Calculated properties

PBEsol ΔSCF on r2SCAN+rVV10 geometries run on bare monoclinic ZrO2(-111), surface Zr atom (bonded to 6 O, and to N of the adsorbate; 0.8 Å below the adsorbate-free surface's top heavy atom) beside intact adsorbed SiMe3(NHSiMe3), coverage 0.75 per nm² (remark: its lab check passed, but had no case like this; at best metastable, as a reacted form is lower; less sure for a transition metal in a compound) finished: Zr 3d5/2 BE shift from the substrate signal = -0.10 eV